formula & symmetry & case & theory & electron effective mass m* [m_0] \\
\hline
monoclinic CdZrSi$_{2}$O$_{7}$ & C2, #5 & -3% [100] uniaxial strain & DFT (PBEsol) & 0.53 \\